Calculated properties

Compound & Symmetry & Case & Theory & Cell spin magnetic moment [μB] & Largest on-site spin moment [μB] \\
\hline
Li2MnF6 & P42/mnm & neutral Li vacancy, 36-atom cell & PBEsol+U & 11 & 2.844 \\